HSE06 predicts that the Ti interstitial (Ti(i)) in β-Si3N4 (space group P63/m) (net spin 2 μB at charge +2 and 3 μB at charge +1) (remark: such energies were too low in their lab check) has a vertical optical emission energy, conduction band to defect, charge +2 before capture of 2.49 eV, a vertical photoionisation energy for electron release from charge state +1 of 3.51 eV, a vertical PL energy, valence band hole captured by the defect at q = +1 of 2.26 eV and a vertical hole photoionization energy of the defect in charge state +2 of 3.27 eV.
HISS gives Hg on Hf's site in monoclinic HfO2 (space group P21/c) (net spin 1 μB at charge -1 and 0 μB at charge -2) (remark: the host also self-traps holes; such values missed their lab check) a vertical PL energy, valence band hole captured by the defect at q = -2 of 0.90 eV and a vertical hole photoionization energy of the defect in charge state -1 of 2.94 eV.
HSE06 predicts that As on Si's site next to a vacancy of O in alpha-quartz SiO2 (space group P3221) (net spin 1 μB at charge +2 and 0 μB at charge +1, in a metastable form at charge +1) (remark: it has rearranged away from the named sites; an unsure charge correction; such energies were too low in their lab check) has a vertical optical emission energy, conduction band to defect, charge +2 before capture of 5.42 eV and a vertical hole photoionization energy of the defect in charge state +2 of 2.40 eV.
HISS predicts that Pd on Ga's site in wurtzite GaN (space group P63mc) (net spin 3 μB at charge 0 and 2 μB at charge -1) (remark: such values missed their lab check) has a vertical optical emission energy, conduction band to defect, charge 0 before capture of 1.32 eV, a vertical photoionisation energy for electron release from charge state -1 of 2.36 eV, a vertical PL energy, valence band hole captured by the defect at q = -1 of 1.70 eV and a vertical hole photoionization energy of the defect in charge state 0 of 2.74 eV.
HSE06 gives a substitutional Os impurity at the Si site (OsSi) in 4H-SiC (on the quasi-cubic site of Si, net spin 1 μB at charge +1 and 0 μB at charge 0, in a metastable form at charge 0) (remark: such energies were too low in their lab check) a vertical optical emission energy, conduction band to defect, charge +1 before capture of 1.79 eV, a vertical photoionisation energy for electron release from charge state 0 of 2.28 eV, a vertical PL energy, valence band hole captured by the defect at q = 0 of 0.87 eV and a vertical hole photoionization energy of the defect in charge state +1 of 1.35 eV.
HSE06 gives a substitutional Pd dopant (PdSi) in diamond cubic Si (net spin 1 μB at charge +1 and 0 μB at charge 0) (remark: the spin is unsure; such energies were too low in their lab check) a vertical optical emission energy, conduction band to defect, charge +1 before capture of 0.62 eV, a vertical photoionisation energy for electron release from charge state 0 of 0.98 eV, a vertical PL energy, valence band hole captured by the defect at q = 0 of 0.16 eV and a vertical hole photoionization energy of the defect in charge state +1 of 0.52 eV.
DD-r2SCAN gives a missing O atom (VO) in monoclinic ZrO2 (space group P21/c) (on the O site with 4 Zr neighbours at a mean 2.21 Å, net spin 0 μB at charge 0 and 1 μB at charge -1) (remark: the host also self-traps holes; such values missed their lab check) a vertical PL energy, valence band hole captured by the defect at q = -1 of 4.65 eV.